* GaAlAs2 (P3m1), point defect Be(Al) (site 3 of 3), 1/12 substitution: rSCAN (remark: doubtful: it includes the strain energy of another functional's geometry) energy of substitution 1.30 eV
* Ga2AlN3 (I-4m2), point defect Sn(Al), 1/5 substitution: LDA (remark: doubtful: it includes the strain energy of another functional's geometry) energy of substitution 4.70 eV
* Mo2SSe3 (P3m1), point defect Re(Mo) (next to 6 Se), 1/8 substitution: GFN1-xTB (tight binding) (remark: doubtful: it relaxed to a cell whose proportions differ from the given one's by over 8%) computed largest spacing between adjacent energy levels near the Fermi level 0.730 eV, computed energy of the lowest unoccupied state relative to the highest occupied state 0.000 eV
* CaMgSi (calcium magnesium silicide) (Pnma), (001) facet, film thickness 4.1 Å: HSE06 ionization potential (IP) 2.79 eV